Simulation summary

Sr2HfRuO6 in I4/m was studied in PBE (remark: doubtful: the cell and its end members may not have kept one structure), where its alloy formation enthalpy from the I4/mcm parent compounds SrRuO₃ and SrHfO₃ equals -4.109 meV per atom.